[r²SCAN] monoclinic HfO2 (space group P21/c), Si on Hf's site next to a vacancy of Hf (remark: the host may rearrange around Si_Hf–v_Hf(0); Si_Hf–v_Hf can rearrange into a lower defect; the host may rearrange around v_Hf(0)): binding energy for Si_Hf× + V_Hf× → (Si_Hf–V_Hf)× (positive means attraction) = 1.00 eV
[HSE06] baddeleyite (zirconia), vacancy-Ta pair (V_Zr–Ta_Zr) (remark: the host may rearrange around Ta_Zr–v_Zr(0); the host may rearrange around v_Zr(0); v_Zr can rearrange into a lower defect): binding energy for neutral defects (positive means attraction) = 3.07 eV